First-principles data

isolated slab with 10 metal-atom layers built from bulk ferroelectric Pca21 HfO<sub>2</sub> in the (111) orientation, polar axis c, with 4 H2O taken up on each face and 1 × (H⁺ taken off on the positive face and H⁺ added on the negative face) per 45 Å² cell by r2SCAN on r2SCAN+rVV10 geometries (remark: not checked against measurements; some molecules are loosely bound and turn easily; sensitive to the arrangement of H) => vacuum level of the positively polarized surface relative to the negatively polarized surface 1.32 eV